Calculated properties

Formula, Symmetry, Method, Result
BaPd4Bi2, I4/mcm, DFT (r2SCAN), reflectance (450 nm) 44 %; reflectance (550 nm) 41 %; reflectance (633 nm) 45 %; reflectance (650 nm) 47 %
Ag3Se2, C2/m, DFT (r2SCAN), energy of formation -0.07 eV per atom
ScAm2TaO7, Imma, DFT (r2SCAN), nearest neighbours (Ta–O) 1.98 Å; nearest neighbours (Sc–O) 2.11 Å; nearest neighbours (Am–O) 2.24 Å
CrPSeS3, C2/m, r²SCAN+rVV10, mean Bader basin volume (Cr) 10.1 Å³; mean Bader basin volume (P) 11.2 Å³; mean Bader basin volume (Se) 27.6 Å³; mean Bader basin volume (S) 26.3 Å³
ordered Cs0.75Rb0.25H, I4/mmm, r²SCAN+rVV10, electron density of states mass 0.83 m_e; effective density of conduction states at 300 K 1.9e+19 per cm³; distance to the next conduction band 0.33 eV; hole mass 0.84 m_e; hole density of states mass 1.3 m_e; effective density of valence states at 300 K 3.7e+19 per cm³
LuPSe4, P-1, hybrid DFT (HSE06), calculated band gap 1.93 eV
Sn2MoO6, P321, r²SCAN+U, largest spin moment within a sphere 1.13 μB
LaCoN, P4_2/mmc, DFT (r2SCAN), elastic constant (C11) 288 GPa; elastic constant (C12) 54.0 GPa; elastic constant (C13) 72.0 GPa; elastic constant (C33) 208 GPa; elastic constant (C44) 42.4 GPa; elastic constant (C66) 31.0 GPa